{"formula": "MnFe3Ni4", "sg": "P2/m", "case": "neutral Fe vacancy (next to 3 Fe, 1 Mn and 8 Ni), 32-atom cell, from the pure elements", "xc": "PBEsol", "remark": "doubtful", "formation energy [eV]": 1.57}
{"formula": "HfTiSSe3", "case": "neutral Ti vacancy in a sheet, 36-atom cell, from the pure elements", "xc": "HSE06", "remark": "doubtful: it includes the strain energy of another functional's geometry", "formation energy [eV]": 6.04}
{"formula": "pyrite-type platinum diphosphide", "sg": "Pa-3, #205", "case": "neutral P-site vacancy, 24-atom supercell, P-rich conditions", "xc": "LDA", "remark": "doubtful: it includes the strain energy of another functional's geometry", "formation energy [eV]": 4.12}
{"formula": "Ba6GaSb2", "sg": "P31m, #157", "case": "neutral O in an interstitial position, 27-atom host supercell, chemical potentials taken from the elemental phases", "xc": "HSE06", "remark": "doubtful: it includes the strain energy of another functional's geometry", "formation energy [eV]": -5.12}